Calculations on ScNi4Ga (Cmmm) with LDA yield a lowest optical-branch frequency at the BZ center (negative for an imaginary mode) of 68.15 cm⁻¹.